| Compound | Symmetry | Case | Functional | Result |
|---|---|---|---|---|
| MgSi2P2Cl2 | R-3m | - | r²SCAN+rVV10 | density 2.36 g/cm³; energy above competing phases 10 meV/atom |
| Cs2SnO3 | C2/m | (010) surface | r2SCAN meta-GGA | ionization potential 5.03 eV |
| ThTl3 | Pm-3m | - | isotropic Eliashberg theory in PBEsol, with spin-orbit coupling | superconducting temperature by isotropic Eliashberg theory, with spin-orbit coupling 1.0 K |
| Au3Sn2Ge3As6 | I-43m | - | r2SCAN meta-GGA | formation energy -0.06 eV per atom |
| Na2In2Bi2Sb5As | #31 | - | r2SCAN meta-GGA | lattice thermal conductivity along a at 300 K by the Boltzmann equation in r2SCAN 1.44 W/(m K); lattice thermal conductivity along b at 300 K by the Boltzmann equation in r2SCAN 0.34 W/(m K); lattice thermal conductivity along c at 300 K by the Boltzmann equation in r2SCAN 0.36 W/(m K); free path beyond which half of the heat is carried at 300 K by the Boltzmann equation in r2SCAN 12.4 nm; mean lattice thermal conductivity with one isotope of each element at 300 K by the Boltzmann equation in r2SCAN 0.72 W/(m K); share of the heat-carrying phonons' scattering that is by four-phonon collisions at 300 K by the Boltzmann equation in r2SCAN 14.7 % |
| lithium monoboride | #194 | - | r2SCAN meta-GGA | depth of absorption at 30.4 nm by TDDFT 96.5 nm; depth of absorption at 58.4 nm by TDDFT 24.9 nm; reflectance at 30.4 nm by TDDFT 0.16 %; reflectance at 58.4 nm by TDDFT 4.6 % |
| Ti6O9(BO3)N | #174 | - | r2SCAN meta-GGA | net magnetic moment 0.00 μB per atom |
| Bi2GaO6 | #136 | - | r2SCAN meta-GGA | least plasma energy over polarisations 2.58 eV; ratio of the second-greatest to the greatest of the three principal plasma energies 1; share of sunlight that a flat surface absorbs 76 %; transmittance of daylight through a film 10 nm thick 89 %; plasmonic quality −ε1/ε2 at 633 nm 0.00; reflectance at 633 nm 11 % |